Formula, Symmetry, System, Functional, Remark, Result, lab value
Li8CoO6, P63cm, -, "r²SCAN+U, with HSE06's ε∞", -, "max. k_t² 0.1 %; highest longitudinal piezoelectric g constant 8.9 mV m/N; maximum energy harvesting figure of merit e31,f²/ε 0.2 GPa; k²_max (thickness-shear mode) 0.1 %", -
Ti3Co5, Cmmm, -, r²SCAN, -, compression modulus 172 GPa, -
β-V2N, P-31m, -, r²SCAN, -, "r2SCAN resistivity of a square wire of width 8 nm at 300 K, including any spin-orbit correction 39.9 micro-ohm cm; Drude relaxation time at 300 K 10.54 fs; ρ_ph(77 K) from Ziman's formula (r2SCAN, with any SOC correction) 3.31 micro-ohm cm; plasma energy ħω_p (r2SCAN) 3.54 eV; r2SCAN phonon-limited temperature coefficient of resistivity α at 300 K with any correction for spin-orbit coupling 0.409 % per K; resistivity anisotropy ρ_max/ρ_min (r2SCAN, with any spin-orbit correction) 1.37", -
Y4BS3, Cmmm, (010) facet, r²SCAN, -, surface energy 0.9 J/m2, -
Ti5GaSb3, P63/mcm, (11-22) facet, r²SCAN, -, surface energy 1.3 J/m2, -
NiMnIn2O6, P21/c, -, HSE06, without scattering by spins, "HSE06 lattice thermal conductivity in the a direction at 300 K from the phonon BTE 2.93 W/m·K; κ_ph,b (300 K, HSE06 BTE) 3.36 W/m·K; lattice thermal conductivity along the c axis at 300 K (BTE, HSE06) 2.79 W/m·K; isotropic average of κ_l at 300 K in the absence of isotopic disorder (HSE06 Boltzmann transport calculation) 2.96 W/m·K; phonon thermal conductivity in the direction of highest conductivity at 300 K from HSE06 Boltzmann transport calculations 3.36 W/m·K", -
Sc5MgIn2, P4/mmm, (113) facet, r²SCAN, -, surface energy 1.3 J/m2, -
In4Te3, Pnnm, -, G0W0@r²SCAN, -, "N_v*K* (electrons, G_0W_0) 1.6; minimum eigenvalue of the G0W0 electron effective mass tensor 0.16 m_e; G0W0 electron effective mass along the heaviest direction 0.20 m_e; assured n-type complexity factor calculated with G0W0 1.6; assured m*_DOS,e (G₀W₀) 0.23 m_e", -
MgBe2Te3, Cc, -, r²SCAN+rVV10, -, "κ_ph,a (300 K, r2SCAN BTE) 16.02 W/m·K; lattice thermal cond. κ_latt ∥ b (T = 300 K, r2SCAN, Boltzmann eq.) 14.66 W/m·K; c-axis phonon thermal conductivity κ_ph at T = 300 K (Boltzmann transport equation, r²SCAN meta-GGA) 15.77 W/m·K; cutoff MFP giving half of the total lattice thermal conductivity at 300 K by the BTE with the r2SCAN meta-GGA 127.9 nm; direction-averaged phonon thermal conductivity of the isotopically pure crystal at 300 K from the Boltzmann transport equation with r2SCAN 17.57 W/m·K; relative weight of four-phonon processes in the scattering of heat-conducting phonons at 300 K (r2SCAN Boltzmann transport) 10.0 %", -
RbLaSe4, P4/nbm, -, phonons at Γ and the response to a field (r²SCAN), -, DC dielectric constant specified in the AMSET settings 9.7; ħω_po 18 meV, -
La2SnSe, I41/amd, -, Boltzmann equation in r²SCAN, "without scattering by electrons; metallic, and in good metals electrons carry most of the heat; the lattice part leaves out scattering by electrons, so may be too high", maximum-to-minimum directional phonon thermal conductivity ratio at 300 K from the r²SCAN functional 1.29; r2SCAN phonon thermal conductivity κ_ph in the direction of poorest heat conduction at 300 K 8.37 W/m·K; mean κ_lat at T = 300 K obtained by solving the phonon Boltzmann equation with r2SCAN force constants 9.98 W/m·K, -
CaMgPd, Pnma, -, PBEsol, -, "square-wire resistivity ρ (w = 8 nm, T = 300 K, SOC included) 19.4 micro-ohm cm", -
Mn3Cu13, Im-3m, -, r²SCAN, -, E_f 0.0 eV per atom, -
PbBi2Se4, R-3m, -, r²SCAN+rVV10, -, highest hole effective mass in any crystal direction 0.80 m_e; splitting between the top two valence bands at the VBM 1.00 eV; minimum splitting between the top two valence bands near the VBM 0.60 eV; magnitude of the exchange splitting of the valence band edge 0.00 eV, -
ScTe, Fm-3m, -, r²SCAN+rVV10, -, E_f -1.3 eV per atom, -
RaSr2MgSi2O8, P-3m1, -, "r²SCAN, at 300 K with vibrations", -, V(300 K) from r2SCAN with phonon contributions 13.57 Å³ per atom, -
MgCN2, R-3m, temperature: 300, Boltzmann equation in the hybrid HSE06, -, "HSE06-BTE ⟨κ_l⟩ at 300 K 21.74 W/m·K; lattice thermal conductivity along the least conductive direction at 300 K (BTE, HSE06) 19.50 W/m·K; κ_L,max/κ_L,min at 300 K (HSE06, BTE) 1.35; average phonon linewidth as a percentage of frequency at 300 K from a BTE calculation at the HSE06 level 1.24 %; κ_C/(κ_P + κ_C) at 300 K (phonon BTE, HSE06) 1.22 %", -
BeCN2, I-4m2, -, r²SCAN, -, E_f -0.5 eV per atom, -
CaFe2O4, Cmcm, -, HSE06, -, computed electronic band gap 3.0 eV, "CaFe2O4 (orthorhombic, Pnma): band gap = 1.9 eV"
HfAl2, Fd-3m, -, r²SCAN, -, E_f -0.5 eV per atom, -
Nb4InC2, Cmcm, -, r²SCAN, -, magnetic moment per atom 0.0 Bohr magnetons per atom, -
CuAs2O6, C2/c, -, r²SCAN+U, -, ρ_calc 5.74 g cm⁻³, -
Sm3Co2Ge4, C2/m, -, r²SCAN, -, ρ_calc 8.04 g cm⁻³; ΔE vs. competing phases 27 meV per atom; density of states at the Fermi level 0.46 per eV per atom, -
half-Heusler ZrPtSn, -, -, r²SCAN, -, ρ_calc 10.37 g cm⁻³; ΔE vs. competing phases -267 meV per atom; E_coh 6.03 eV per atom, -
Pd4Cu3, C2/m, (010) facet, r²SCAN, -, WF 4.7 eV, -
Y2PbTe, I41/amd, -, r²SCAN+rVV10, -, magnetic moment per atom 0.0 Bohr magnetons per atom, -
AgIn2AsTe2, I-4m2, -, HSE06+D3, -, magnetic moment per atom 0.0 Bohr magnetons per atom, -
L12 Ni3Si, -, -, PBEsol, -, electrical resistivity at 300 K 36 micro-ohm cm, resistivity = 93 μΩ cm (293 K)
Mg3NiO4, Pm-3m, "gap: G0W0, wavelength: 248, thickness: 500", r²SCAN, -, computed Kane energy parameter of the lowest vertical band-to-band transition 0.00 eV, -
TlTeF5, Pnma, -, r²SCAN+rVV10, -, magnetic moment per atom 0.0 Bohr magnetons per atom, -
Sm2AlGe6, C2/m, -, r²SCAN, -, electrical resistivity at 300 K 42 micro-ohm cm, -
ScIrSi, Pnma, -, "r²SCAN+rVV10, from the optical spectrum", -, intraband plasma frequency 1.93 eV, -